intermetallic ScFe2Pt9 (#123) by r2SCAN meta-GGA => Sc 3d PDOS per atom integrated over occupied states 1.9, EF-referenced center of mass of the occupied Sc 3d partial DOS -3.20 eV, Fe 3d PDOS per atom integrated over occupied states 6.3, EF-referenced center of mass of the occupied Fe 3d partial DOS -4.24 eV, Pt 5d PDOS per atom integrated over occupied states 9.0, EF-referenced center of mass of the occupied Pt 5d partial DOS -3.58 eV
Y3PdAl3 (C2/m) by r2SCAN meta-GGA => nearest-neighbour Pd–Al distance 2.52 Å, shortest Al–Al distance 2.62 Å, nearest-neighbour Y–Al distance 3.05 Å
perovskite YGaO3 by r2SCAN shifted to the HSE06 gap => threshold energy for direct absorption of 1 per micrometer 5.87 eV, calculated absorption edge offset above Eg 0.05 eV, threshold energy for direct absorption of 10 per micrometer 6.41 eV, direct absorption coefficient at 589 nm 0.00 per μm, η_max of an ideal 0.5 μm thick solar cell (direct transitions only) 0.0 %
YScZnGa (F-43m) by r2SCAN meta-GGA => mean Bader charge on yttrium atoms 1.46 e, mean Bader charge on scandium atoms 1.40 e, mean Bader charge on zinc atoms -1.20 e, mean Bader charge on gallium atoms -1.66 e
Cu2NbV3(PO4)6 (#1) by r2SCAN+U => main component Vzz of the EFG tensor at Nb 2.58 ×10²¹ V/m², EFG asymmetry parameter η at the Nb site 0.16, magnitude of the Nb quadrupole coupling constant 20.0 MHz, highest-frequency Nb NQR line 3.32 MHz
intermetallic ScNi5Al4 (#123) by r2SCAN meta-GGA => unscreened plasma energy of the conduction electrons 5.94 eV, minimum principal-axis bare plasma energy ħω_p,min 4.79 eV, lowest plasmon excitation energy 17.09 eV, Q_LSP (−ε′/ε″) at 633 nm 0.10, solar absorptance of an opaque sample 40 %, visible light transmittance of a 10 nm film 41 %
Gd2Ti2O5Te2 (#139) by r2SCAN+rVV10 => calculated bandgap energy 0.00 eV
cesium thallium technetium fluoride CsTlTcF6 (#102) by r2SCAN meta-GGA => mean Bader charge on cesium atoms 0.94 e, mean Bader charge on thallium atoms 0.92 e, mean Bader charge on technetium atoms 2.42 e, mean Bader charge on fluorine atoms -0.71 e
C9H7ClO2 (#14) by r2SCAN+rVV10 => valence-band separation Ev1 − Ev2 0.00 eV
Ba4(CN2)N2 (Pnma) by HSE06 hybrid DFT => calculated direct band gap 2.12 eV, calculated fundamental gap including spin–orbit effects 2.01 eV
BaMg6Au4 (P-6m2) by r2SCAN meta-GGA => Ba 5p PDOS per atom integrated over occupied states 6.0, EF-referenced center of mass of the occupied Ba 5p partial DOS -13.78 eV, Au 5d PDOS per atom integrated over occupied states 9.8, EF-referenced center of mass of the occupied Au 5d partial DOS -4.99 eV
BaLa2Mg9 (R-3m) by r2SCAN meta-GGA => elastic stiffness constant C11 53.6 GPa, elastic stiffness constant C12 22.8 GPa, elastic stiffness constant C13 18.4 GPa, elastic stiffness constant C33 67.7 GPa, elastic stiffness constant C44 19.3 GPa, elastic stiffness constant C14 -0.3 GPa
calcium carbide Ca2C3 (#43) by r2SCAN shifted to the HSE06 gap => n (E ∥ a, λ = 589 nm) 4.50, refractive index n along [010] at λ = 589 nm 2.49, c-axis refractive index at 589 nm 2.35
SrAu2In5 (Immm) by r2SCAN meta-GGA => K0 59 GPa
VOF3 (P21/c) by r2SCAN+rVV10 shifted to the HSE06 gap => n∞ 1.76, high-frequency dielectric constant ε∞ 3.09, real part of the complex refractive index at 589 nm 1.79, birefringence in the long-wavelength limit 0.202, birefringence at 589 nm 0.216, Abbe number Vd 33
Ti2WB6 (P6/mmm) by r2SCAN meta-GGA => Ti-3d N(EF) per eV per Ti atom 0.59, W-5d N(EF) per eV per W atom 0.71, B-2p N(EF) per eV per B atom 0.073
potassium fluoride K2F13 (#2) by r2SCAN meta-GGA => net magnetic moment μ 0.07 μ_B/atom
Cs4Ge(P2S6)2 (#15) by r2SCAN+rVV10 => main component Vzz of the EFG tensor at Ge -3.49 ×10²¹ V/m², EFG asymmetry parameter η at the Ge site 0.67, magnitude of the Ge quadrupole coupling constant 16.5 MHz, highest-frequency Ge NQR line 2.65 MHz
intermetallic V3Ir2Pt (#123) by r2SCAN meta-GGA => shear modulus of elasticity 131 GPa, elastic modulus (E) 337 GPa, Poisson ratio 0.29, calculated density 14.6 g/cc, B 266 GPa, universal anisotropy 0.81
barium calcium germanide BaCaGe (#129) by r2SCAN meta-GGA => effective hole mass parallel to the ab plane 0.78 m_0, hole effective mass along [001] 2.1 m_0
Ag4GeSb3Te8 (R-3m) by r2SCAN+rVV10 => main component Vzz of the EFG tensor at Ge -0.14 ×10²¹ V/m², EFG asymmetry parameter η at the Ge site 0.00, magnitude of the Ge quadrupole coupling constant 0.683 MHz, highest-frequency Ge NQR line 0.114 MHz, main component Vzz of the EFG tensor at Sb 1.23 ×10²¹ V/m², EFG asymmetry parameter η at the Sb site 0.05
SrB2Se6 (#36) by HSE06 hybrid DFT => calculated direct band gap 2.79 eV, calculated fundamental gap including spin–orbit effects 2.65 eV
La3Ni2Cu2Ge2Si2 (Immm) by r2SCAN meta-GGA => mean Bader basin volume V_Bader of La 21.6 Å3, mean Bader basin volume V_Bader of Ni 18.0 Å3, mean Bader basin volume V_Bader of Cu 14.6 Å3, mean Bader basin volume V_Bader of Ge 23.2 Å3, mean Bader basin volume V_Bader of Si 18.3 Å3
MgTaCoIr (F-43m) by r2SCAN meta-GGA => calculated fundamental gap including spin–orbit effects 0.00 eV